Ir1 O4 Ti1 (Cmmm, orthorhombic), gallium at the iridium position (GaIr), 1/4 substitution; GGA-PBEsol; DOS near E_F (about ±0.4 eV) 0.354 states/eV per atom
3R-CaSi2 (R-3m, rhombohedral), neutral calcium-site vacancy (VCa), 48 atoms per supercell; r2SCAN+D3(BJ) (remark: doubtful: the average over energy may be far from the value at the Fermi level itself, and can even change the other way); DOS near E_F (about ±0.4 eV) 0.120 states/eV per atom
B4 La1 Lu1 Rh6 (P6/mmm, hexagonal), neutral lutetium antisite on the rhodium site (LuRh), 36 atoms per supercell; r²SCAN; DOS near E_F (about ±0.4 eV) 0.349 states/eV per atom
ZrTiN2 (R-3m), W substituting for Ti, 1 in 7; GGA-PBE; DOS near E_F (about ±0.4 eV) 0.417 states/eV per atom